formula & method & remark & valence offset (film less substrate) [eV] & conduction offset (film less substrate) [eV] & experimental value \\
\hline
I-42d AgGaTe2(110) on I-42d CuAlTe2(110) & hybrid DFT (HSE06) & not checked against measurements & 0.04 & -1.00 & - \\
FeF$_2$(101) (P4$_2$/mnm)/SiS$_2$(100) (Ibam) interface & r²SCAN+rVV10 with HSE06 band edges & - & 1.71 & 1.54 & - \\
P63/mmc AgCoO2(0001) on P63/mmc BN(0001) & r²SCAN+rVV10 with HSE06 band edges & - & 2.83 & 0.11 & - \\
AgAlS$_2$(110) (I$\bar{4}$2d)/CaZn$_2$As$_2$(10$\bar{1}$1) (P$\bar{3}$m1) interface & r²SCAN+rVV10 with HSE06 band edges & - & -1.79 & 0.19 & - \\
C2/m SrBi2O4(100) on P4/nmm BaHfN2(001) & r²SCAN+rVV10 with HSE06 band edges & - & -2.91 & -1.52 & - \\
YNiSb(110) (F$\bar{4}$3m)/HfPdSn(110) (F$\bar{4}$3m) interface & r²SCAN+rVV10 with HSE06 band edges & - & -0.08 & -0.26 & - \\
CdSnAs$_2$(110) (I$\bar{4}$2d)/CuGaTe$_2$(110) (I$\bar{4}$2d) interface & r²SCAN+rVV10 & not checked against measurements & -0.41 & -1.01 & - \\
CaF$_2$(110) (Fm$\bar{3}$m)/SrN$_2$O$_6$(110) (Pa$\bar{3}$) interface & r²SCAN+rVV10 with HSE06 band edges & - & -0.93 & 2.78 & - \\
Sr$_3$As$_4$(110) (Fdd2)/CuGaO$_2$(01$\bar{1}$2) (R$\bar{3}$m) interface & r²SCAN+rVV10 with HSE06 band edges & - & 1.23 & -0.08 & - \\
R-3m Sr3P2O8(01-12) on I-42d CuAlS2(110) & r²SCAN+rVV10 with HSE06 band edges & - & -2.85 & 1.55 & - \\
SiO$_2$(110) (I$\bar{4}$2d)/Ta$_2$O$_5$(111) (C2/c) interface & r²SCAN+rVV10 with HSE06 band edges & - & -0.97 & 2.17 & the interface of SiO2 with Ta2O5: conduction band offset 3.1 eV (in size, film) \\
Ga$_2$AsP(100) (P$\bar{4}$m2) [zincblende (110)]/GaP(110) (F$\bar{4}$3m) interface & r²SCAN+rVV10 & not checked against measurements & 0.33 & -0.06 & - \\